Computed values

Crystal	Symmetry	System	Functional	Remark	Result
Ca2AgGa6Sn	C222	Sr on the Ca site (Sr_Ca), 1 in 6	r2SCAN	-	substitution energy -0.26 eV
Fe2AlSi	P4/mmm	(110) surface, 3.9 Å film	LDA	doubtful: it includes the strain energy of another functional's geometry	surface energy 2.72 J/m²
Hf2Ni2Zn3	C2/m	-	r2SCAN	-	energy of formation -0.39 eV per atom
LaSbO4 (lanthanum orthoantimonate)	I41/a	(001)-oriented surface, 11.6 Å film	optB88-vdW	doubtful: it includes the strain energy of another functional's geometry	surface energy 1.05 J/m²